- the intermediate in the aqueous cleavage of the Si-N bond of Si(OSi(OH)3)(OH)2-NHSiH3 (a cluster model of nitride with silica on it) by H2F3⁻, 3 further explicit waters, etchant at 1 mol/L, associative path; at this point: adduct: B3LYP-D4/C-PCM Si–N(leaving group) distance 1.985 angstrom, new Si–F bond length 1.710 angstrom, angle between the newly bound group and the leaving group at the reaction center 178 degrees